Computed values

At the r2SCAN level, Pt6SnTe (I4mm) (remark: with spin-orbit coupling) shows an energy above competing phases of 91 meV/atom.